Simulation summary

[r²SCAN] amorphous InGaZnO4 of low density (5.24 g/cm³), In atom (bonded to 5 O; 3.30 Å from the defect) at interstitial H (charge -1; as a hydroxyl; nearest metals Zn at 2.5 Å, In at 2.7 Å, In at 2.7 Å, Zn at 3.1 Å and In at 3.3 Å) (remark: not checked against measurements; a learned potential made the glass; it may ionize in a larger cell; metals trap two of the electrons, and in HSE06 such forms are almost never as stable as charge +1; includes a lasting rearrangement of the glass; without the cell's charged background, about 0.2 eV higher per unit of positive charge; with the core hole its sign may differ): initial-state In 1s core-level binding energy shift relative to the In average in the defect-free film = 0.08 eV, defect-induced initial-state shift in the In 1s binding energy of the same atom = -0.12 eV
[scalar-relativistic ωB97M-V] beryllium–mercury neutral-atom pair in isolation, lowest state found, E(AB) − E(A) − E(B) (remark: not checked against measurements): two-body interaction energy at 1.6 Å separation = 4.757 eV, two-body interaction energy at 1.8 Å separation = 2.239 eV, two-body interaction energy at 2 Å separation = 1.022 eV, two-body interaction energy at 2.2 Å separation = 0.443 eV, two-body interaction energy at 2.4 Å separation = 0.172 eV, two-body interaction energy at 2.6 Å separation = 0.048 eV
[RPBE ΔSCF on r2SCAN+rVV10 geometries] pristine CoSi2(111) terminated by a complete Si–Co–Si triple layer, surface Co atom (bonded to 7 Si, and to Si of the adsorbate; 0.5 Å below the adsorbate-free surface's top heavy atom) beside reacted SiH2(NHtBu)2 (split into C8H21N2Si (on Co and Si) and H (on Co and Si)), adsorbed at an areal density of 0.91/nm² (remark: its lab check passed, but had no case like this; other products may be lower): ΔE_B(Co 2p3/2) relative to the substrate line = 0.16 eV
[r²SCAN] amorphous Ga-Zn oxide (Ga:Zn = 1:2), Ga atom (neighbours O at 1.84, 1.85, 1.88 and 1.95 Å; nearest metal Zn at 2.81 Å; 2.1 Å from the defect) at an O vacancy holding one H (charge 0; as H on metal; the missing O was bonded to 3 Ga; nearest metals Ga at 1.7 Å, Ga at 1.9 Å, Ga at 2.1 Å, Zn at 2.6 Å and Zn at 3.4 Å) (remark: not checked against measurements; a learned potential made the glass; it may ionize in a larger cell; this method's Ga and In couplings were 30 to 70% too small in two measured radicals; the isotropic part lacks core polarization; this form is never the stable one in HSE06): isotropic hyperfine parameter for ⁶⁹Ga = 203 MHz, principal value of A(⁶⁹Ga) with the smallest magnitude = 188 MHz, ⁶⁹Ga HFC tensor principal value of intermediate magnitude = 190 MHz, ⁶⁹Ga HFC tensor principal value of greatest magnitude = 231 MHz
[PBEsol (partly with r2SCAN force constants) + T-matrix and Boltzmann transport] zinc-blende SiC, Pt on the C site (Pt_C), +2 charge state, 1 × 10²⁰ defects per cm³, excluding phonon scattering by free carriers (remark: the same calculation in r2SCAN missed its lab check on dopants that give free carriers; the defect's scattering is probably a little low; from a small supercell, whose images affect the defect strongly): mean phonon relaxation rate due to defect scattering at 2 THz = 33 ns⁻¹, mean phonon relaxation rate due to defect scattering at 3 THz = 91 ns⁻¹, mean phonon relaxation rate due to defect scattering at 4 THz = 27 ns⁻¹, mean phonon relaxation rate due to defect scattering at 6 THz = 38 ns⁻¹, mean phonon relaxation rate due to defect scattering at 8 THz = 110 ns⁻¹, mean phonon relaxation rate due to defect scattering at 12 THz = 120 ns⁻¹
[transition-state theory on optB88-vdW//r2SCAN+rVV10] amorphous SiO2 with 4.1 OH/nm², MoF6 adsorbed on a full inhibitor layer of (dimethylamino)trimethylsilane (bound by SiMe3(NMe2) + H* → SiC3H9* + C2H7N; 2.8 per nm²), less one molecule per cell,, supercell area 1.45 nm², p_gas = 10 Pa (remark: not checked against measurements; one patch of a glass that a learned potential made; the slab has a lower form; with estimated vibrations): log10 θ_mol,eq (fractional, non-reactive) at 400 °C = -8.4
[transition-state theory on rev-vdW-DF2//r2SCAN+rVV10] amorphous Al2O3 with 7.2 OH/nm², reaction OH* + HCOOH → O2CH* + H2O, supercell area 1.11 nm², p_gas = 10 Pa (remark: this method missed its lab check on sticking probabilities; includes a surface proton's move; one patch of a glass that a learned potential made; other bonds change too; the slab has a lower form; with estimated vibrations): log10(r_net / s⁻¹) per site at 150 °C, competing reactions neglected = 3.4, log10(r_net / s⁻¹) per site at 250 °C, competing reactions neglected = 3.5, log10(r_net / s⁻¹) per site at 350 °C, competing reactions neglected = 3.4, log10(r_net / s⁻¹) per site at 450 °C, competing reactions neglected = 3.4
[r2SCAN+rVV10] Si(110):H (one H per top Si atom) after 0.8 nm⁻² of the H is displaced by Cl, 1.25 nm^2 surface supercell (remark: from a provisional projection): mean ICOHP of the intact Si–Si back bonds before modification, for surface Si bonded to 1 Cl of the added atoms = -5.56 eV, final-state average ICOHP of the unbroken back bonds to Si of surface Si atoms having 1 added Cl neighbors = -5.57 eV
[GGA-PBEsol] hydroxylated m-HfO2(-111) (2.3 terminal OH and 2.3 μ-OH per nm²), band of the antisymmetric Mo-O stretch of O bonded to Hf and Mo (mixed with the bend of OH bonded to two Hf; 3 modes per cell) at the reacting site after the step O-H* + MoO2Cl2 → O-MoO2Cl* + HCl, supercell cross-section 1.3 nm² (remark: the product may have lower forms): bond length averaged over the stretching bonds = 1.777 Å
[binary-encounter-Bethe (BEB) theory on Hartree-Fock orbitals with an ωB97M-V threshold] gaseous Ga(dmae), name: (2-dimethylaminoethoxo)gallium (remark: not checked against measurements): total electron ionization cross section at 8 eV = 0.00741 Å², total electron ionization cross section at 10 eV = 0.526 Å², total electron ionization cross section at 12 eV = 1.16 Å², total electron ionization cross section at 15 eV = 2.51 Å², total electron ionization cross section at 20 eV = 5.69 Å², total electron ionization cross section at 30 eV = 10.8 Å²
[r2SCAN+rVV10] AlN (wurtzite), Ga content 16.7% and Y content 16.7% of cation sites, zero pressure, one Al32Ga8Y8N48 SQS (remark: this method missed its lab check): optical dielectric constant normal to the c-axis = 4.93, high-frequency relative permittivity ε_∞ along c = 5.03
[r²SCAN] amorphous indium gallium zinc oxide with an atomic ratio of In:Ga:Zn = 2:3:1, Ga atom (bonded to 4 O; 2.08 Å from the defect) at an O vacancy holding one H (charge -1; as H on metal; the missing O was bonded to 1 In, 2 Ga and 1 Zn; nearest metals Zn at 1.5 Å, Ga at 1.8 Å, Ga at 2.1 Å, Zn at 2.6 Å and In at 3.6 Å) (remark: not checked against measurements; a learned potential made the glass; metals trap two of the electrons, and in HSE06 such forms are almost never as stable as charge +1; without the cell's charged background, about 0.2 eV higher per unit of positive charge; with the core hole its sign may differ): initial-state Ga 1s core-level binding energy shift relative to the Ga average in the defect-free film = -0.12 eV, defect-induced initial-state shift in the Ga 1s binding energy of the same atom = -0.23 eV
[scalar-relativistic LDA] nickel–cesium neutral-atom pair in isolation, lowest state found, E(AB) − E(A) − E(B) (remark: not checked against measurements): two-body interaction energy at 0.3 Å separation = 9281.4 eV, two-body interaction energy at 0.35 Å separation = 6229.3 eV, two-body interaction energy at 0.4 Å separation = 4372.4 eV, two-body interaction energy at 0.45 Å separation = 3092.8 eV, two-body interaction energy at 0.5 Å separation = 2204.4 eV, two-body interaction energy at 0.6 Å separation = 1199.7 eV
[r2SCAN+rVV10] wurtzite GaN with Yb on 33.3% of the cation sites, stress-free, one quasi-random Ga32Yb16N48 cell, uniform polarization reversal through the layered hexagonal structure: average anion displacement relative to the cations = 1.171 Å, anion effective charge Z_eff averaged over its displacement = -3.02 e
[optB88-vdW//rev-vdW-DF2] Mo(PF2)2(PF3)3_ads on molybdenum (110) (remark: the same calculation in rev-vdW-DF2 missed its lab check; a bond is so stretched that an adsorbate may be little more than its pieces; some starts fell apart, so it may be short-lived): ΔE_form (ref. Mo(s), HF(g), PH3(g), H2(g)) = -12.94 eV
[PBEsol ΔSCF on r2SCAN+rVV10 geometries] bare W(110), Si atom (in H7NSi3; bonded to 2 H and N, and to 2 W of the surface; Si-N 1.82 Å, Si-surface W 2.53 to 2.65 Å) of reacted trisilylamine (split into H8NSi3 (on W) and H (on W)), coverage 0.88 per nm² (remark: its lab check passed, but had no case like this; other products may be lower): Si 2p3/2 binding energy (referenced to the Fermi level, calibrated to one measured line) = 100.58 eV
[r2SCAN+rVV10] yttrium–silicon co-doped tetragonal HfO2 (P42/nmc), on 6.25% and 3.12% of cation sites respectively, with 1.56% of O sites vacant as compensation, zero pressure, one Hf29Y2SiO63 SQS: effective coordination number of Y = 7.9, average first-shell bond length of Y = 2.322 Å, effective coordination number of Hf = 6.6, average first-shell bond length of Hf = 2.134 Å, effective coordination number of Si = 4.0, average first-shell bond length of Si = 1.669 Å
[r2SCAN+rVV10] wurtzite AlN doped with 50% Sc on the cation sites, with the dopants aligned in continuous columns along the c axis, lowest unconstrained ferroelectric switching pathway identified for 48 f.u., Al24Sc24N48 supercell, zero external stress (remark: not checked against measurements): ΔE_sw (switching barrier) = 33.6 meV per formula unit
[ωB97M-V//ωB97X-D3(BJ)] gaseous (SiMe2OMe)2O, name: 1,3-dimethoxytetramethyldisiloxane (remark: the ion is at best metastable): weight of O-centered 2p orbitals in the fragmented anion's excess-electron orbital = 74 %, weight of C-centered 2p orbitals in the fragmented anion's excess-electron orbital = 18 %, square root of the mean-square radius of the fragmented anion's excess-electron orbital = 1.6 Å
[r²SCAN] AlN (wurtzite), Zn content 16.7% and Hf content 16.7% of cation sites, zero pressure, one Al32Zn8Hf8N48 SQS (remark: the same calculation in r2SCAN+rVV10 missed its lab check): kt² = 11.9 %
[ωB97X-D3(BJ)] gaseous BCl2(PH3), name: dichloro(phosphine)boron: Hirshfeld charge on B = -0.05 e, partial charge per Cl atom (Hirshfeld) = -0.13 e, Hirshfeld charge of the phosphine ligand = 0.30 e, Hirshfeld spin population ρ_spin(B) = 0.43, per-atom Cl Hirshfeld spin population = 0.11, Hirshfeld spin population of the coordinated phosphine = 0.36
[ωB97M-V/SMD//B3LYP-D4] F⁻-assisted Ge–Si hydrolysis step in the aqueous etching of SiGe (modeled by the Ge(SiH3)(OH)2-SiH3 cluster), 3 additional explicit H₂O, etchant at 1 mol L⁻¹, associative reaction path (remark: this method missed its lab check; the change with temperature is unreliable; ωB97M-V's barriers for Ge and SiGe are far above those from measured etch rates): Gibbs free energy of activation ΔG‡ at 80 °C for the greatest climb from the reactants or any previously reached minimum = 145.0 kJ/mol, decadic logarithm of the Eyring–Polanyi rate per bond in s⁻¹ at 80 °C with etchant at 1 mol dm⁻³ = -8.6
[scalar-relativistic Hartree-Fock] sodium–zinc neutral-atom pair in isolation, lowest electronic state found, head-on collision, vs. center-of-mass energy (remark: not checked against measurements): distance of closest approach at 1 eV = 2.335 Å, distance of closest approach at 3 eV = 1.903 Å, distance of closest approach at 10 eV = 1.447 Å, distance of closest approach at 30 eV = 1.137 Å, distance of closest approach at 100 eV = 0.876 Å, distance of closest approach at 300 eV = 0.647 Å
[HSE] HfO2 on SiO2 (both amorphous), O atom (bonded to 2 Si at 1.71 to 1.77 Å and 1 Hf at 2.13 Å; 1.5 Å from the defect's centre; 0.7 Å into the amorphous SiO2 from the interface) at an O vacancy (charge +2; 0.3 Å into the amorphous HfO2 from the interface) in a stack (remark: one small model of the interface; includes a wider rearrangement of the stack; atoms move off their sites): O IAO charge (ground state) = -0.87 e
[ωB97X-D3(BJ)] gaseous MoCl4(OtBu)⁻, triplet, anion of: (tert-butoxo)tetrachloromolybdenum: ZPVE = 3.579 eV
[r²SCAN] Ti segregated at the fcc Cu Σ5 (310)[001] symmetric tilt GB, replacing Cu, 2.47 solute atoms per nm²: minimum Ti-Cu distance = 2.63 Å, Bader-analysis charge state of the titanium solute (negative = electrons gained) = 1.46 e, solute-induced expansion normal to the boundary (relative to the clean boundary) = 0.05 Å
[CCSD(T)//ωB97X-D3(BJ)] neutral H loss channel in DEA to gaseous NH2F leaving NHF⁻ as a loosely bound complex (remark: not checked against measurements): 0 K thermochemical limit for the reaction = 2.52 eV
[r2SCAN on HSE06 geometries] B4 ZnO, Ru on the Zn site (Ru_Zn), charge +3, spin 1/2, about Cs symmetry, nucleus: Zn with 3 O at 1.89 to 1.96 Å, 3.12 Å from the atom with the most spin: eQV_zz/h (⁶⁷Zn) = 53.4 MHz, Voronoi atomic spin population ρ = 0.010 electrons
[optB88-vdW//rev-vdW-DF2] Pd2Si(20-21) surface (space group P-62m), outer planes as cut: Pd/Pd/Si/Pd at depths of 0.0/0.6/0.7/1.0 Å (remark: not checked against measurements): electron work function = 4.98 eV; vs experiment: Pd2Si (P-62m): work function = 5.1 eV (approximate mid-value of reported values)
[DD-PBE0 on HSE06 geometries] rock-salt MgO, H at an interstitial site neighboring H at an interstitial site (H_i–H_i), charge +1, spin 1/2, about D2h symmetry, nucleus: Mg with 2 H at 1.91 Å and 4 O at 1.95 to 2.07 Å, 2.51 Å from the atom with the most spin, mean of 2 alike (remark: this charge is never the stable one; the isotropic part lacks core polarization): ²⁵Mg Fermi contact term a_iso = -18.4 MHz, b(²⁵Mg) = (A∥ − a)/2 = -1.79 MHz
[transition-state theory on ωB97M-V//r2SCAN+rVV10] amorphous Si3N4 with 4.3 NH2 and 4.3 NH per nm², trichloro(cyclopentadienyl)hafnium adsorbed on a full inhibitor layer of acetic acid (bound by AcOH + NH2* → C2H3O2* + NH3; 4.3 per nm²), less one molecule per cell,, 1.16 nm² cell, gas at 10 Pa (remark: not checked against measurements; one patch of a glass that a learned potential made; the slab has a lower form; with estimated vibrations): log10 θ_mol,eq (fractional, non-reactive) at 250 °C = 0.0
[ωB97M-V/SMD//B3LYP-D4] transition state in the aqueous cleavage of the Al-N bond of [Al(OH)3-NH2]⁻ (a cluster model of AlN in an alkali) by acid hydrolysis with H3O⁺, 3 further explicit waters, etchant at 1 mol/L, hydrolysis; at this point: Al-N breaks: Wiberg bond index of the Al–N bond to the leaving group = 0.10, central Al atomic charge (IAO) = 1.52 e, IAO atomic charge on the departing N atom = -0.84 e